Simulation summary

Al3CuNi2 (#123) by r2SCAN -> bulk modulus 162 GPa